Computed values

| crystal | symmetry | theory | remark | hole effective mass m$_h$* harmonically averaged over directions [m₀] |
|---|---|---|---|---|
| ordered Sn$_{0.5}$Si$_{0.5}$O$_2$ | I$\bar{4}$, no. 82 | LAK | doubtful | 4.735 |
| ordered Mg$_{0.5}$Zn$_{0.5}$Se | R$\bar{3}$m, no. 166 | GLLB-SC | doubtful | 0.608 |